Simulation summary

Q: What does LDA give for the (001) surface of Co2GeSi (P21) (9.0 Å film) (remark: doubtful: it includes the strain energy of another functional's geometry)?
A: The specific surface energy is 2.36 J/m².

Task: estimate the WC result for the (10$\bar{1}$0) facet of AuCuSn$_2$ (P$\bar{3}$m1) (11.0-Å-thick slab).
Answer: specific surface energy 0.97 J/m²

Q: What does MACE-MPA-0 (machine-learned potential) give for the (11$\bar{2}$0) facet of In$_3$Ga$_2$As$_5$ (Cm) (6.3-Å-thick slab)?
A: The specific surface energy is 0.48 J/m².

Task: estimate the r²SCAN result for the (11-20) surface of Ga3P2As (P3m1) (7.8 Å film) (remark: doubtful: it includes the strain energy of another functional's geometry).
Answer: specific surface energy 0.81 J/m²

Experimentally, Al (Fm-3m) has a mean surface energy of 1.14 J/m² (at 23-32% of melting temperature, possibly oxidized surface, void annealing).
Q: What does PBEsol give for the (10$\bar{1}$0) facet of hcp aluminum (14.8-Å-thick slab)?
A: The specific surface energy is 0.98 J/m².

Task: estimate the PBEsol result for the (010) surface of BaH2 (Pnma) (8.2 Å film).
Answer: specific surface energy 0.52 J/m²

Task: estimate the PBEsol result for the (100) facet of IrCo$_6$ (C2/m) (4.1-Å-thick slab).
Answer: specific surface energy 2.58 J/m²

Task: estimate the PBE result for the (100) facet of ZrHfO$_4$ (I$\bar{4}$m2) (4.0-Å-thick slab).
Answer: specific surface energy 0.80 J/m²

Q: What does PET-MAD-S 1.6 (machine-learned potential) give for the (001) facet of Ti$_3$CN$_2$ (Immm) (4.5-Å-thick slab)?
A: The specific surface energy is 3.27 J/m².

Task: estimate the PBEsol result for the (010) facet of GeSi$_4$C (Imm2) (7.2-Å-thick slab).
Answer: specific surface energy 1.15 J/m²

Task: estimate the PBEsol result for the (11$\bar{2}$0) facet of InAlO$_3$ (R3c) (10.3-Å-thick slab).
Answer: specific surface energy 1.43 J/m²

Q: What does SevenNet-l3i5 (machine-learned potential) give for the (001) surface of B33 HfNi (Cmcm) (12.0 Å film)?
A: The specific surface energy is 1.48 J/m².

Task: estimate the PBE result for the (101) facet of NiGa$_2$Se$_4$ (I$\bar{4}$2m) (4.9-Å-thick slab).
Answer: specific surface energy 0.36 J/m²

Q: What does PBEsol give for the (111) facet of CaF2-type cobalt disilicide (9.2-Å-thick slab)?
A: The specific surface energy is 1.77 J/m².

Task: estimate the rev-vdW-DF2 result for the (11$\bar{2}$0) facet of Cu$_2$GaAl$_2$ (P3m1) (6.2-Å-thick slab) (remark: doubtful: it includes the strain energy of another functional's geometry).
Answer: specific surface energy 0.96 J/m²

Task: estimate the PET-OMat-S (machine-learned potential) result for the (110) surface of Fe2CoPd (P4/mmm) (5.7 Å film).
Answer: specific surface energy 2.00 J/m²